DFT results

scandium indium aluminum nitride ScIn2AlN4 (space group R3m), (0001)-plane biaxial strain: +2%, cell clamped out of plane by GGA-PBEsol → computed minimum vertical band gap 1.506 eV
calcium yttrium carbide CaYC4 (space group Cmmm) by r²SCAN → lowest Γ-point phonon frequency excluding acoustic modes (imaginary reported as negative) 100.3 cm^-1
Ca2Mg4PdPt3 intermetallic (space group Amm2) by GGA-PBEsol → heat of formation -0.68 eV per atom
Ba2LaO3F (space group P4/nmm) by r²SCAN → volume per atom 20.7 Å³ per atom
strontium nickel germanide SrNi2Ge2 (space group Fmmm) by r²SCAN → volume per atom 17.8 Å³ per atom
TiNH (space group F-43m), +3% [001]/[110] shear strain by PET-OMat-S (machine-learned potential) (remark: without LO-TO splitting) → ω_max(Γ) 1149 cm^-1
Zr2AgIn intermetallic (space group P4/mmm) by PET-MAD-S 1.6 (machine-learned potential) (remark: without LO-TO splitting) → ω_max(Γ) 176 cm^-1
Al4Te4BrClI2 (space group P1) by GW (G₀W₀@PBEsol) → computed VBM–CBM gap 3.06 eV
Mg2Cd2Se3Te (space group Pm) by SG4 → volume per atom 28.6 Å³ per atom
AlP (space group P42/mnm), +3% biaxial strain in the (100) plane by SG4 → computed VBM–CBM gap 1.10 eV [expt.: unstrained AlP (zincblende, F-43m): band gap 2.52 eV (300 K, indirect)]
YAu5 intermetallic (space group F-43m) by HSE → mean density of states in a window of roughly ±0.2 eV centred on E_F 0.515 states/eV per atom
titanium sulfide TiS (space group P63/mmc) by HSE03 → mean density of states in a window of roughly ±0.4 eV centred on E_F 0.408 states/eV per atom
radium strontium oxide Ra3SrO4 (space group Cmmm) by HSE → computed minimum vertical band gap 3.083 eV
tin germanide SnGe2 (space group I41/amd) by r²SCAN (remark: doubtful; metallic, and in good metals electrons carry most of the heat; the lattice part leaves out scattering by electrons, so may be too high) → κ_L,c(300 K) 23.50 W m-1 K-1
cesium indium sulfide CsInS2 (space group I4/mcm) by PET-OMAD-S (machine-learned potential) → heat of formation -0.95 eV per atom
Ga5BSb6 (space group Pmm2) by WC (remark: doubtful: it includes the strain energy of another functional's geometry) → heat of formation 0.01 eV per atom
Li2ThGeSe4 (space group P2/m) by TASK → computed minimum vertical band gap 2.214 eV
Ta6As5P (space group P-62m) by HSE (remark: without LO-TO splitting) → ω_max(Γ) 362 cm^-1
ZrTiIr6 intermetallic (space group P4/mmm) by PET-MAD-S 1.6 (machine-learned potential) → lowest Γ-point phonon frequency excluding acoustic modes (imaginary reported as negative) 107.0 cm^-1
cadmium aluminum indium oxide CdAlInO4 (space group Imma) by r²SCAN → conduction-band effective mass 0.26 m_0
rock-salt TiC (space group Fm-3m), +2% uniaxial strain along [111] by TM → computed VBM–CBM gap 0.00 eV
scandium palladium antimonide ScPd2Sb (space group I4/mmm) by PET-MAD-S 1.6 (machine-learned potential) → G_H 29.52 GPa, modulus of elasticity (Hill average) 81.43 GPa, c11 154.9 GPa, c12 68.84 GPa, c13 105.6 GPa, c33 157.5 GPa
barium calcium platinum oxide BaCaPt2O6 (space group Amm2) by r²SCAN+D3(BJ)-ATM → hole conductivity effective mass (directional harmonic mean) 2.147 m_0, maximum phonon frequency at Γ (simulation cell) 680.6 cm^-1, energy of mixing ΔE_mix (reference states: CaPtO3 and BaPtO3, both in space group Cmcm) 33.33 meV/atom
RuAgZnSn intermetallic (space group F-43m), constrained to the RuRhZnSn lattice by GGA-PBEsol (remark: doubtful: differences from other cells or methods may come from unequal k-meshes, smearings or other settings; without LO-TO splitting) → ω_max(Γ) 207 cm^-1
SnGe3O8 (space group R-3) by HSE → volume per atom 9.1 Å³ per atom
Ba3NP (space group P63/mmc) by r²SCAN → volume per atom 29.6 Å³ per atom
Pt3CuAl2 intermetallic (space group P3m1) by GGA-PBEsol → lowest Γ-point phonon frequency excluding acoustic modes (imaginary reported as negative) 34.38 cm^-1
KBSiS4 (space group I-4) by PET-OMAD-S (machine-learned potential) → G_H 8.32 GPa, modulus of elasticity (Hill average) 23.43 GPa, c11 82.34 GPa, c12 28.47 GPa, c13 30.28 GPa, c33 50.83 GPa
strontium lead copper arsenide SrPbCu2As2 (space group P-3m1) by BEEF-vdW → volume per atom 22.9 Å³ per atom
AlB2PAs2 (space group Imm2), -1% uniaxial strain along [010] by GGA-PBEsol → elastic strain energy 1.083 meV/atom, σ_uniaxial (tensile > 0) -2.181 GPa
Mg2GaBiO6 (space group R3), -4.5% biaxial strain in the (10-10) plane by r²SCAN → computed minimum vertical band gap 2.071 eV
scandium oxide Sc4O (space group Pm-3m) by r²SCAN → calculated density 3.421 g cm⁻³, mean distance to the closest neighbouring atom 2.471 angstrom, lattice parameter a 4.564 angstrom, avg. 1NN shell distance (Sc site) 2.912 angstrom